Calculated properties

formula & symmetry & case & functional & remark & result \\
\hline
magnesium gadolinium oxide MgGd3O & Pm-3m, cubic & - & hybrid DFT (HSE06) & not the ground state & lowest Γ-point phonon frequency excluding acoustic modes (imaginary reported as negative) 89.54 cm-1 \\
Ti-Nb-Zn compound Ti2NbZn3 & P4/mmm, tetragonal & - & rev-vdW-DF2 & - & average DOS within approximately ±0.2 eV of the Fermi level 0.945 states/eV per atom \\
molybdenum ruthenium silicide MoRu3Si2 & P4/mmm, tetragonal & - & DFT (r2SCAN) & - & ρλ along the c-axis 33.83 10⁻¹⁶ Ω m² \\
NaCl-type lanthanum monoxide & - & -3% biaxial strain in the (001) plane & DFT (r2SCAN) & - & bulk resistivity × MFP, basal plane 8.363 10⁻¹⁶ Ω m²; ρλ along the c-axis 8.717 10⁻¹⁶ Ω m²; E_strain 31.85 meV/atom; mean in-plane stress σ_∥ (positive = tensile) -10.86 GPa \\